| Crystal | Space group | Case | Functional | Result |
|---|---|---|---|---|
| YSbSe3 | P21/m | anion: Se | r2SCAN+rVV10 | hydrolysis energy (forming H2Se) -0.47 eV per H₂O |
| Pt5Er (11-20) surface | P6/mmm | - | DFT (r2SCAN) | WF 5.04 eV |
| Ga4La3Ge4 (0 0 1) surface | P2/m | - | r2SCAN+rVV10 | surface energy σ 1.08 J m-2 |
| AuCd24Hg7Te32 | P-42m | - | r2SCAN+rVV10 | atomic volume 34.5 A^3/atom |
| Zn2NCl | Pna21 | - | r2SCAN+rVV10 | atomic volume 16.4 A^3/atom |
| PdAsS | P213 | neutral As vacancy | DFT (r2SCAN) | change in total cell magnetization due to one vacancy 0.00 Bohr magnetons |
| Cu2SiTe2Se | Cmc21 | C in an interstitial position | the study of a defect (r2SCAN, against HSE06's band edges) | defect formation energy at mid-gap under the most favorable growth conditions 2.74 eV; interstitial formation energy at mid-gap (elemental reference) 2.44 eV |
| SrPd3Bi2 | C2/m | (100) surface | DFT (r2SCAN) | adsorption energy E_ads of O at the r2SCAN level -0.308 eV; ΔE_ads(OOH) at the r²SCAN level 2.38 eV; E_ads(O) − E_ads(OOH) (r²SCAN) -2.69 eV |